Calculated properties

Calculations on the reaction Ru(EtCp)2 → C14H17Ru* + H* (by C-H scission; Ru(EtCp)2 = bis(ethylcyclopentadienyl)ruthenium) at a full inhibitor layer of C6H6 (bound by C6H6 → C6H6*; 2.5 per nm²) on pristine Ru(0001) (slab cell with a surface area of 1.57 nm²) with rev-vdW-DF2//r2SCAN+rVV10 (remark: not checked against measurements; includes a rearrangement of the surface; the inhibitors move aside, over an unknown barrier) yield a transition-state energy relative to the separated reactants of 1.16 eV, an activation barrier relative to the adsorbed state of 1.85 eV, a ΔE_TS, inhibited minus uninhibited surface, each at its best site of 2.99 eV and a reaction energy before product desorption, relative to the separated reactants of 0.46 eV.

With optB88-vdW//r2SCAN+rVV10, we obtain for the reaction O-H* + HfCp(NMe2)3 → O-Hf(C5H5)(NMe2)2* + HNMe2 (HfCp(NMe2)3 = (cyclopentadienyl)tris(dimethylamido)hafnium) at a full inhibitor layer of butylphosphonic acid (bound by BuPO3H2 + OH* → PC4H10O3* + H2O; 3.4 per nm²), less one molecule per cell, on a-SiO2 (4.1 OH/nm²) (slab cell with a surface area of 1.45 nm²) (remark: not checked against measurements; a spectator ligand has slipped on or left its metal; one patch of a glass that a learned potential made; the slab has a lower form) a transition-state energy relative to the separated reactants of -0.37 eV, an activation barrier relative to the adsorbed state of 1.04 eV, a ΔE_TS, inhibited minus uninhibited surface, each at its best site of 1.54 eV, a reaction energy before product desorption, relative to the separated reactants of -0.64 eV and an E(separated products) − E(separated reactants) of -0.65 eV.

With r2SCAN+rVV10, we obtain for the reaction O-H* + TiCl4 → O-TiCl3* + HCl on a-HfO2 (6.7 OH/nm²) (slab cell with a surface area of 1.19 nm²) (remark: this method missed its lab check on barriers; one patch of a glass that a learned potential made) a transition-state energy relative to the separated reactants of -1.36 eV.

With r2SCAN+rVV10, we obtain for the reaction Hf(NMe2)4 → Hf(NMe2)3* + NMe2* (Hf(NMe2)4 = tetrakis(dimethylamido)hafnium) at a full inhibitor layer of pyridine (bound by pyridine → C5H4N* + ½ H2; 4.7 per nm²) on pristine W(110) (slab cell with a surface area of 1.48 nm²) (remark: not checked against measurements; a higher saddle may lie on the way; an unconfirmed saddle; the inhibitors move aside, over an unknown barrier) a transition-state energy relative to the separated reactants of 2.40 eV, an activation barrier relative to the adsorbed state of 3.09 eV and a ΔE_TS, inhibited minus uninhibited surface, each at its best site of 5.98 eV.

Calculations on the reaction MoO2Cl2 → MoOCl2* + O* at a full inhibitor layer of pyrrole (bound by pyrrole → C4H4N* + ½ H2; 4.6 per nm²) on pristine Mo(110) (slab cell with a surface area of 1.54 nm²) with r2SCAN+rVV10 (remark: not checked against measurements; from a constrained structure, not a true saddle; the inhibitors move aside, over an unknown barrier; the top may be a constrained point on the way into the layer) yield a transition-state energy relative to the separated reactants of -0.52 eV and a ΔE_TS, inhibited minus uninhibited surface, each at its best site of 4.64 eV.

Calculations on the reaction Si-CH3 + HF → Si-F + CH4 of one molecule with one Si-CH3 bond in low-k organosilicate glass (SiCOH) with a 2:3 CH3:Si ratio (Si27C18O45H54 supercell) (lowest value found among bonds of this type) with r2SCAN+rVV10 (remark: barely checked against measurements; the glass is a bond-switching model; probably about 0.2 eV too low, to judge by coupled cluster on molecules) yield an energy of the activated complex relative to the free gas and the bare glass of 1.24 eV.

Calculations on the reaction O-H* + Ru(EtCp)2 → O-Ru(EtCp)* + EtCpH (Ru(EtCp)2 = bis(ethylcyclopentadienyl)ruthenium) at a full inhibitor layer of ethanol (bound by EtOH + OH* → C2H5O* + H2O; 5.4 per nm²) on a-Al2O3 (7.2 OH/nm²) (slab cell with a surface area of 1.11 nm²) with HSE06-D3(BJ)//r2SCAN+rVV10 (remark: not checked against measurements; a higher saddle may lie on the way; from a constrained structure, not a true saddle; one patch of a glass that a learned potential made; the slab has a lower form) yield a transition-state energy relative to the separated reactants of 4.02 eV, an activation barrier relative to the adsorbed state of 4.76 eV and a ΔE_TS, inhibited minus uninhibited surface, each at its best site of 3.06 eV.

Calculations on the reaction Hf(NMe2)4 → C8H23HfN4* + H* (by C-H scission; Hf(NMe2)4 = tetrakis(dimethylamido)hafnium) at a full inhibitor layer of benzenethiol (bound by PhSH → C6H5S* + ½ H2; 5.4 per nm²), less one molecule per cell, on pristine Cu(111) (slab cell with a surface area of 1.48 nm²) with optB88-vdW//r2SCAN+rVV10 (remark: not checked against measurements; a higher saddle may lie on the way; a surface atom is drawn up, over an unknown barrier; an unconfirmed saddle; the inhibitors move aside, over an unknown barrier) yield a transition-state energy relative to the separated reactants of 1.92 eV and an activation barrier relative to the adsorbed state of 2.75 eV.

With HSE06-D3(BJ)//r2SCAN+rVV10, we obtain for the reaction [C5H9O2]* + Ru(EtCp)2 → EtCp* + [C5H9O2]Ru(EtCp) (Ru(EtCp)2 = bis(ethylcyclopentadienyl)ruthenium) at a full inhibitor layer of pivalic acid (bound by tBuCOOH + NH2* → C5H9O2* + NH3; 3.4 per nm²) on amorphous Si3N4, surface groups: 4.3 NH2/nm² + 4.3 NH/nm² (slab cell with a surface area of 1.16 nm²) (remark: not checked against measurements; from a constrained structure, not a true saddle; its edge-sharing tetrahedra may be unusually reactive; one patch of a glass that a learned potential made; other bonds change too; the slab has a lower form) a transition-state energy relative to the separated reactants of 9.24 eV and an activation barrier relative to the adsorbed state of 9.87 eV.

With rev-vdW-DF2//r2SCAN+rVV10, we obtain for the reaction Ru(PhEt)(Et-chd) → Ru(PhEt)* + Et-chd* (Ru(PhEt)(Et-chd) = (1-ethyl-1,4-cyclohexadiene)(ethylbenzene)ruthenium) at a full inhibitor layer of ethanol (bound by EtOH → C2H5O* + ½ H2; 6.7 per nm²) on bare TiN(100) (1.78 nm² cell) (remark: not checked against measurements; a surface atom is drawn up, over an unknown barrier; from a constrained structure, not a true saddle) a transition-state energy relative to the separated reactants of 6.39 eV and a ΔE_TS, inhibited minus uninhibited surface, each at its best site of 6.00 eV.

With r2SCAN+rVV10, we obtain for the reaction Si-H* + MoO2Cl2 → Si-MoO2Cl* + HCl at a full inhibitor layer of butylphosphonic acid (bound by BuPO3H2 + H* → PC4H10O3* + H2; 5.1 per nm²), less one molecule per cell, on Si(100)-(2×1):H with one H per dimer atom (slab cell with a surface area of 1.18 nm²) (remark: not checked against measurements; a higher saddle may lie on the way; from a constrained structure, not a true saddle; the true top may be higher) a transition-state energy relative to the separated reactants of 1.89 eV, an activation barrier relative to the adsorbed state of 2.84 eV and a ΔE_TS, inhibited minus uninhibited surface, each at its best site of 1.24 eV.